DFT results

[r2SCAN+DMFT at 600 K with no U on the anions, paramagnetic] Hf2N10Sc7Ta in #10, double counting: following, bands: r2scan, kelvin: 600, wavelength: 633: lowest DMFT plasmon energy E_p (most conductive polarization or polarization average) = 2.24 eV
[r2SCAN+DMFT at 600 K with no U on the anions, paramagnetic] lithiated spinel LiO2Ti: lowest DMFT plasmon energy E_p (most conductive polarization or polarization average) = 1.89 eV
[r2SCAN+DMFT at 600 K with no U on the anions, paramagnetic] NO3Ti4 in #221: lowest DMFT plasmon energy E_p (most conductive polarization or polarization average) = 3.89 eV
[r2SCAN+DMFT at 600 K with no U on the anions, paramagnetic] Mg4Ni6Ge2AsO16 in R3m, double counting: following, bands: r2scan, kelvin: 600, wavelength: 5000: lowest DMFT plasmon energy E_p (most conductive polarization or polarization average) = 1.20 eV
[r2SCAN+DMFT at 600 K with no U on the anions, paramagnetic] Sr2LaTi3O9 in P-3c1, double counting: following, bands: r2scan, kelvin: 600, wavelength: 5000: lowest DMFT plasmon energy E_p (most conductive polarization or polarization average) = 1.17 eV
[r2SCAN+DMFT at 600 K with no U on the anions, paramagnetic] Nd3O12SrTi4 in #6, double counting: following, bands: r2scan, kelvin: 600, wavelength: 5000: lowest DMFT plasmon energy E_p (most conductive polarization or polarization average) = 1.24 eV